According to r2SCAN+rVV10, amorphous Si89Ca11 oxynitride with 52% N (remark: a learned potential made the glass) has a harmonic lattice specific heat CV at 500 K of 0.944 J/(g K) and a harmonic lattice specific heat CV at 600 K of 1.01 J/(g K). At the r2SCAN+rVV10 level, amorphous SiBON (21.5 at.% Si, 16.9 at.% B, 48 at.% O and 13.6 at.% N) (remark: a learned potential made the glass) shows a harmonic lattice specific heat CV at 100 K of 0.265 J/(g K), a harmonic lattice specific heat CV at 150 K of 0.418 J/(g K), a harmonic lattice specific heat CV at 200 K of 0.554 J/(g K), a harmonic lattice specific heat CV at 250 K of 0.673 J/(g K), a harmonic lattice specific heat CV at 300 K of 0.777 J/(g K) and a harmonic lattice specific heat CV at 400 K of 0.942 J/(g K). According to r2SCAN+rVV10, amorphous Ge50Ga16S34 (remark: a learned potential made the glass) has a harmonic lattice specific heat CV at 100 K of 0.242 J/(g K), a harmonic lattice specific heat CV at 150 K of 0.315 J/(g K), a harmonic lattice specific heat CV at 200 K of 0.355 J/(g K), a harmonic lattice specific heat CV at 250 K of 0.378 J/(g K), a harmonic lattice specific heat CV at 300 K of 0.392 J/(g K) and a harmonic lattice specific heat CV at 400 K of 0.406 J/(g K). At the r2SCAN+rVV10 level, amorphous Ge-Se-Si-Te (34 at.% Se, 15 at.% Si and 5 at.% Te, balance Ge) (remark: a learned potential made the glass) shows a harmonic lattice specific heat CV at 500 K of 0.342 J/(g K) and a harmonic lattice specific heat CV at 600 K of 0.345 J/(g K). At the r2SCAN+rVV10 level, amorphous (Zr0.53Hf0.47)O2 (remark: a learned potential made the glass) shows a harmonic lattice specific heat CV at 500 K of 0.407 J/(g K) and a harmonic lattice specific heat CV at 600 K of 0.421 J/(g K). According to r2SCAN+rVV10, amorphous Si0.143C0.857:H (37 at.% H, ρ = 2.378 g/cm³) (remark: a learned potential made the glass; the glass is under strong stress) has a harmonic lattice specific heat CV at 500 K of 1.42 J/(g K) and a harmonic lattice specific heat CV at 600 K of 1.62 J/(g K). At the r2SCAN+rVV10 level, amorphous Se-Ge-S-Te (21 at.% Ge, 20 at.% S and 12 at.% Te, balance Se) (remark: a learned potential made the glass) shows a harmonic lattice specific heat CV at 500 K of 0.328 J/(g K) and a harmonic lattice specific heat CV at 600 K of 0.330 J/(g K). According to r2SCAN+rVV10, amorphous hafnium niobium titanium oxide (Nb/(Hf+Nb+Ti) = 0.23, Ti/(Hf+Nb+Ti) = 0.2) (remark: a learned potential made the glass) has a harmonic lattice specific heat CV at 500 K of 0.413 J/(g K) and a harmonic lattice specific heat CV at 600 K of 0.427 J/(g K).